Computed values

compound & case & theory & remark & lowest segregation energy relative to the same kind of site in bulk CuAl$_2$ (negative if bound) [eV] \\
\hline
Ni substituting for Al at the (211) twin boundary in θ-CuAl2 & 1.36 solute atoms per nm² & RPBE & not checked against measurements; may include another fault beside the boundary & -0.71 \\